First-principles data

Formula & Space group & System & Method & Remark & Result \\
\hline
(101)-oriented alpha-cristobalite SiO$_2$ with 4.9 Q3 Si-OH surface sites per nm² & - & band of the skeletal bend at C bonded to O and Ru (mixed with the skeletal bend at Ru bonded to two C and three O; the higher in wavenumber of 2 such; 2 modes per cell) at the reacting site after the step O-Ru(C5H5)(CO)2* + H2O → O-Ru(OH)(CO)2* + CpH (earlier: RuCpEt(CO)2 binds at O-H and loses Et as C2H6), cell area 1.6 nm² & r2SCAN+rVV10 & the product may have lower forms & portion of the band attributable to the stated motion 35 % \\
La-doped HfO2/SiO2 on Si(001) & - & Si atom (bonded to 1 P at 2.33 Å and 3 Si at 2.35 to 2.37 Å; bonded to the added P; 1.8 Å into the Si from the Si/SiO2 interface at the channel's lower face) at a Si dangling bond (backed by two Si and one O) with P in place of the Si (charge 0; 0.3 Å into the Si from the Si/SiO2 interface at the channel's lower face) in a stack & PBEsol ΔSCF on HSE06 geometries & atoms' shifts narrowly missed their lab check; one small model of the interface; the frozen core made Si's shifts 12% too large in test molecules & Si 2p XPS chemical shift from the mean binding energy inside the defect-free silicon 0.02 eV; initial-state contribution to the Si 2p core-level shift relative to the mean line position inside the defect-free Si -0.07 eV; screening contribution to the Si 2p binding-energy shift with respect to the average inside the silicon without the defect 0.09 eV \\
Ga-substitutional As in freestanding ML GaSe & - & - & rev-vdW-DF2 & an unsure charge correction; such values missed their lab check & transition level ε(−1/−2) measured from the VBM 2.39 eV; transition level ε(−1/−2) measured down from the CBM -0.53 eV; defect level ε(-1/-2) with respect to the vacuum level -3.63 eV \\
insertion reaction ReCl$_5$ + SiF$_2$ → Re(SiClF$_2$)Cl$_4$ in the gas phase & - & - & ωB97X-D3(BJ) & - & entropy of reaction at 298 K and 1 bar -153.9 J/(mol K); zero-point energy correction to the reaction enthalpy 7.4 kJ/mol \\
amorphous multicomponent oxide with In, Ga and Zn cations in a mole ratio of 1:1:4 & - & H atom (neighbours Zn at 1.78 Å (which has 4 O), In at 1.92 Å (4 O), Zn at 2.00 Å (3 O); nearest O at 2.51 and 2.66 Å) at an O vacancy holding two H (charge +2; as one H on metal and a hydroxyl; the missing O was bonded to 2 In and 2 Zn; nearest metals In at 1.9 Å, Zn at 2.1 Å, Zn at 2.2 Å, Ga at 3.1 Å and In at 3.2 Å) & LAK on r2SCAN geometries & such values missed their lab check, which had only other elements; a learned potential made the glass; the sign means little, as η is near 1 & C_Q (e²qQ/h) of ²H 0.041 MHz; electric-field-gradient (EFG) asymmetry η 0.95 \\
gas-phase silylation Ti(CH3)2Cp2 + Si2H6 → Ti(SiH3)(CH3)Cp2 + SiH3CH3 & - & - & ωB97M-V//ωB97X-D3(BJ) & - & quantum tunnelling correction factor at 100 °C from the Eckart model for the highest transition state 1; quantum tunnelling correction factor at 200 °C from the Eckart model for the highest transition state 1; quantum tunnelling correction factor at 300 °C from the Eckart model for the highest transition state 1; quantum tunnelling correction factor at 400 °C from the Eckart model for the highest transition state 1 \\
CH$_3$OH* dissociation to CH$_2$OH* and H* on the Ru(10-15) surface with 1.8 preadsorbed EtCp ligands per nm² & - & surface cell area 1.69 nm² & harmonic transition-state theory on r2SCAN+rVV10//rev-vdW-DF2 & the same calculation in rev-vdW-DF2 missed its lab check on clean surfaces' barriers; any barrier to entering the layer is left out & base-10 logarithm of the reaction probability per incident gas molecule at 300 °C, if not blocked by the layer -0.4 \\
Ru2Al3 & I4/mmm & dissolved Sc, rich limits set by the pure elements or spontaneous vacancies, ignoring other compounds & r²SCAN & this method missed its lab check; this route is in doubt & equilibrium activation energy for diffusion by the Ru vacancy mechanism, relative to its most stable site (Ru-rich limit) 7.93 eV; equilibrium E$_a$ for Al-vacancy-assisted diffusion from the ground-state site, Ru-rich 3.23 eV; equilibrium E$_a$ for Ru-vacancy-assisted diffusion from the ground-state site, Al-rich 3.42 eV; equilibrium activation energy for diffusion by the Al vacancy mechanism, relative to its most stable site (Al-rich limit) 5.10 eV \\